GGA-PBEsol gives Pb6CdSTe6 in R3m, #160 (biaxially strained by +0.75% in the (0001) plane) (remark: without LO-TO splitting) a highest zone-center phonon of 183 cm⁻¹. Stillinger-Weber (force field) gives ordered Cd0.375Hg0.25Zn0.375S in P3m1, #156 (at 3 GPa) (remark: without LO-TO splitting) a highest zone-center phonon of 471 cm⁻¹. HSE gives TaIrCo in P6_3/mmc, #194 (remark: without LO-TO splitting) a highest zone-center phonon of 246 cm⁻¹. PET-MAD-S 1.6 (machine-learned potential) gives AuLi in I4_1/amd, #141 (remark: without LO-TO splitting) a highest zone-center phonon of 357 cm⁻¹.